Compound; Space group; System; Method; Remark; Result
MgAg2SiS4; No. 121; neutral magnesium vacancy (V_Mg), 32-atom simulation cell; r2SCAN+D4; doubtful: the moment doesn't fit the electron count, so bands are partly filled on this k-mesh; "net spin moment of the cell 1.778 μB; largest spin moment on one atom 0.105 μB"
Sc4SiSe3; I4/mmm; (100) surface, 13.5 Å film; SevenNet-0 (machine-learned potential); -; surface energy 0.56 J/m2
Mg2AgO6I; No. 146; neutral silver vacancy (V_Ag), 40-atom simulation cell; HSE06; -; "calculated widest gap near the Fermi level 2.239 eV; calculated gap between filled and empty levels 0.000 eV; net spin moment of the cell 1 μB; largest spin moment on one atom 0.169 μB"
Au5Cu; No. 123; -; AM05; -; density of states within about 0.2 eV of the Fermi level 0.264 states/eV per atom